At the rev-vdW-DF2 level, Ru(dmpd)2 adsorbed on Ru(10-15) precovered with 5.9 NH per nm² (1.69 nm² cell, dmpd: 2,4-dimethylpentadienyl) (remark: this method missed its lab check on clean surfaces; the layer rearranges into a higher form than its reference, and a lower one may exist; an adsorbed state may be short-lived; the search may have missed a lower arrangement of the layer) shows an adsorption energy relative to that on the clean surface (positive = destabilized) of 2.94 eV.
At the r²SCAN+rVV10//rev-vdW-DF2 level, OH* on (CH3)3CN-precovered Mo(110), 2.9 (CH3)3CN nm⁻² (lateral cell area: 1.75 nm²) (remark: the same calculation in rev-vdW-DF2 missed its lab check on clean surfaces; the clean surface's cell may differ in width) shows an adsorption energy relative to that on the clean surface (positive = destabilized) of 0.09 eV.